Calculated properties

* rhombohedral Ti₃Y₅N₈ (space group R3̄m), ε_[11̄00] = +1.6%, uniaxial: PET-OMat-S (machine-learned potential) energy relative to the unstrained cell 2.865 meV/atom, uniaxial stress, positive in tension 4.590 GPa
* tetragonal SrTiO3 (space group I4/mcm), +1.5% biaxial strain in the (110) plane: WC energy relative to the unstrained cell 6.286 meV/atom, mean in-plane stress, positive in tension 5.530 GPa
* ZrTi2NiSi4 (space group Pm), -3.6% biaxial strain in the (001) plane, other dimensions held: PET-OMat-S (machine-learned potential) energy relative to the unstrained cell 47.83 meV/atom, mean in-plane stress, positive in tension -14.86 GPa
* orthorhombic AlCu₃Pt (space group Imm2), +2.25% [001]/[100] shear strain: MACE-MPA-0 (machine-learned potential) energy relative to the unstrained cell 1.063 meV/atom, shear stress 1.154 GPa
* tetragonal NiPt₆Fe (space group P4/mmm), (001) in-plane biaxial strain of +3%: MACE-MPA-0 (machine-learned potential) energy relative to the unstrained cell 19.27 meV/atom, mean in-plane stress, positive in tension 6.333 GPa
* rhombohedral AlLaS₃ (space group R3̄c), ε_[11̄00] = +3%, uniaxial: PET-MAD-S 1.6 (machine-learned potential) energy relative to the unstrained cell 5.212 meV/atom, uniaxial stress, positive in tension 2.832 GPa
* 15R-ZnS, +2.25% [11̄00]/[112̄0] shear strain: Stillinger-Weber (force field) energy relative to the unstrained cell 0.710 meV/atom, shear stress 0.521 GPa
* CI4 (space group I-42m), +1.6% uniaxial strain along [110]: r2SCAN+D3(BJ) energy relative to the unstrained cell 0.284 meV/atom, uniaxial stress, positive in tension 0.180 GPa
* FeCo2Ni2 (space group R3m), +1.5% biaxial strain in the (0001) plane, other dimensions held: MACE-MPA-0 (machine-learned potential) energy relative to the unstrained cell 6.530 meV/atom, mean in-plane stress, positive in tension 5.982 GPa
* chalcopyrite AlCuS₂, +4.5% [100]/[001] shear strain: PET-MAD-S 1.6+D3(BJ) (machine-learned potential) energy relative to the unstrained cell 5.011 meV/atom, shear stress 2.053 GPa
* tetragonal GeSiO₄ (space group I4₁md), (001) in-plane biaxial strain of +1.5%: PET-OMAD-S (machine-learned potential) energy relative to the unstrained cell 4.724 meV/atom, mean in-plane stress, positive in tension 5.647 GPa
* SrMnIn3 (space group Pm-3m), -1% uniaxial strain along [001]: MACE-MPA-0+D3(BJ) (machine-learned potential) energy relative to the unstrained cell 1.061 meV/atom, uniaxial stress, positive in tension -1.335 GPa
* L12 Co₃Ta, ε_[111] = -3%, uniaxial: r²SCAN (remark: doubtful) energy relative to the unstrained cell 16.12 meV/atom
* orthorhombic In₂SnGeGa₂Se₆ (space group Amm2), biaxially strained by +2.25% in the (001) plane, cell otherwise fixed: GGA-PBEsol (remark: doubtful) energy relative to the unstrained cell 9.932 meV/atom
* tetragonal Ni₄Co₅ (space group I4/mmm), +2.25% [001]/[110] shear strain: EAM (force field) energy relative to the unstrained cell 1.590 meV/atom, shear stress 1.880 GPa
* monoclinic MoWRuO₈ (space group Cm), biaxially strained by +1.5% in the (100) plane, cell otherwise fixed: MACE-MPA-0 (machine-learned potential) energy relative to the unstrained cell 8.181 meV/atom, mean in-plane stress, positive in tension 5.966 GPa